Calculated properties

crystal  space group  theory  remark  alloy formation enthalpy from the F4̄3m parent compounds ZnSe and CdSe [meV/atom]
ordered Zn₀.₇₅Cd₀.₂₅Se  P4̄3m  HSE06  doubtful: it includes the strain energy of another functional's geometry  12.10
ordered Zn₀.₂₅Cd₀.₇₅Se  P4̄3m  SCAN0  doubtful: it includes the strain energy of another functional's geometry  10.79
ordered Zn₀.₅Cd₀.₅Se  P4̄m2  SCAN0  doubtful: it includes the strain energy of another functional's geometry  13.93